DFT results

HSE06 hybrid DFT gives Ba<sub>2</sub>OPSbZn<sub>2</sub> (Cm, monoclinic) an average electron effective mass of 0.27 m_0.